Calculations on a neutral Ba vacancy in BaCuO2 (P3121) (36-atom cell) with r²SCAN yield an electronic DOS in a window of about ±0.4 eV centered on the Fermi energy of 0.500 states/eV per atom. Calculations on ZrTiTa2N4 (Pmm2) with GGA-PBEsol yield an electronic DOS in a window of about ±0.4 eV centered on the Fermi energy of 0.364 states/eV per atom. With WC, we obtain for Zr3O2 (R-3c) an electronic DOS in a window of about ±0.4 eV centered on the Fermi energy of 0.321 states/eV per atom. With GGA-PBEsol, we obtain for an In_Si center in Sc3Zn4Si2 (P31m) (substituted fraction x = 1/6) an electronic DOS in a window of about ±0.4 eV centered on the Fermi energy of 0.339 states/eV per atom. With r2SCAN+rVV10, we obtain for a V_Co^{0} center (site 1 of 2) in IrCo2Ni (I-4m2) (32 atoms per supercell) an electronic DOS in a window of about ±0.4 eV centered on the Fermi energy of 0.811 states/eV per atom, a spin polarization near the Fermi level of -43.83 %, a net spin magnetization integrated over the cell of 43.33 Bohr magnetons and a largest atomic spin magnetic moment of 2.145 Bohr magnetons. With LAK, we obtain for a Se_Te center (4-fold site) in Pt4AgTe8 (I-4m2) (substituted fraction x = 1/16) an electronic DOS in a window of about ±0.4 eV centered on the Fermi energy of 0.382 states/eV per atom. Calculations on a neutral Ir vacancy in BaIr4Ge6 (I-42m) (33-atom cell) with HSE yield an electronic DOS in a window of about ±0.4 eV centered on the Fermi energy of 0.213 states/eV per atom. With LDA, we obtain for an O_i^{0} center in Ca2La4As3N2 (I4/mmm) (33 atoms per supercell) an electronic DOS in a window of about ±0.4 eV centered on the Fermi energy of 0.142 states/eV per atom. Calculations on a Lu_Ba center in rhombohedral barium bismuthate (substituted fraction x = 1/6) with GGA-PBEsol yield an electronic DOS in a window of about ±0.4 eV centered on the Fermi energy of 0.117 states/eV per atom. With r²SCAN, we obtain for W2Ru5Cu (Amm2) an electronic DOS in a window of about ±0.4 eV centered on the Fermi energy of 0.723 states/eV per atom. With GGA-PBEsol, we obtain for a Cr_V center (site 2 of 3) in V5Mn6Ga (C2/m) (substituted fraction x = 1/10) (remark: doubtful: it relaxed to a cell whose proportions differ from the given one's by over 8%) an electronic DOS in a window of about ±0.4 eV centered on the Fermi energy of 0.663 states/eV per atom, a spin polarization near the Fermi level of -27.36 %, a net spin magnetization integrated over the cell of 2.762 Bohr magnetons and a largest atomic spin magnetic moment of 0.586 Bohr magnetons. With SCAN+rVV10, we obtain for Ni5AlIn2 (Cmmm) an electronic DOS in a window of about ±0.4 eV centered on the Fermi energy of 0.548 states/eV per atom. Calculations on LaCe2Sn3Bi6 (C2/m) with PBEsol+SOC yield an electronic DOS in a window of about ±0.4 eV centered on the Fermi energy of 1.439 states/eV per atom. With r2SCAN+rVV10, we obtain for Zr9Mo3PdRh5 (P312) (two widely spaced dopants) an electronic DOS in a window of about ±0.4 eV centered on the Fermi energy of 0.566 states/eV per atom. With HSE, we obtain for BaCaPb4 (Pnma) an electronic DOS in a window of about ±0.4 eV centered on the Fermi energy of 0.410 states/eV per atom. Calculations on Ti3Zr2C2N3 (C2/m) with vdW-DF-C09 yield an electronic DOS in a window of about ±0.4 eV centered on the Fermi energy of 0.325 states/eV per atom. With GGA-PBEsol, we obtain for an O_C center (site 4 of 6) in Ti2Ta2AlC3 (P3m1) (4.17% O doping) an electronic DOS in a window of about ±0.4 eV centered on the Fermi energy of 0.309 states/eV per atom. Calculations on Hf2Ti2GeSi7 (C2) with r²SCAN yield an electronic DOS in a window of about ±0.4 eV centered on the Fermi energy of 0.311 states/eV per atom. Calculations on a Zn_In center (9-fold site) in Ni2AgIn (P-6m2) (substituted fraction x = 1/9) with MS1 yield an electronic DOS in a window of about ±0.4 eV centered on the Fermi energy of 0.964 states/eV per atom. Calculations on ZrNbMoIr (F-43m) with WC yield an electronic DOS in a window of about ±0.4 eV centered on the Fermi energy of 0.508 states/eV per atom. Calculations on a Ni_P^{0} center in ScNi2P2 (P-3m1) (30 atoms per supercell) with HSE yield an electronic DOS in a window of about ±0.4 eV centered on the Fermi energy of 0.502 states/eV per atom. Calculations on a Mn_W center (14-fold site) in TaW7 (Pm-3) (1.79% Mn doping) with r²SCAN (remark: doubtful) yield an electronic DOS in a window of about ±0.4 eV centered on the Fermi energy of 0.467 states/eV per atom. Calculations on a neutral Zn-on-Co antisite in Sc4CoZnGa2 (R-3m) (32-atom cell) with HSE yield an electronic DOS in a window of about ±0.4 eV centered on the Fermi energy of 0.370 states/eV per atom, a spin polarization near the Fermi level of 4.45 %, a net spin magnetization integrated over the cell of 1.384 Bohr magnetons and a largest atomic spin magnetic moment of 1.876 Bohr magnetons. With LDA, we obtain for an Ir_Pt center (site 2 of 3) in Fe2Pt5Ni3 (P4/mmm) (20% Ir doping) an electronic DOS in a window of about ±0.4 eV centered on the Fermi energy of 1.323 states/eV per atom, a spin polarization near the Fermi level of -2.25 %, a net spin magnetization integrated over the cell of 5.871 Bohr magnetons and a largest atomic spin magnetic moment of 2.540 Bohr magnetons.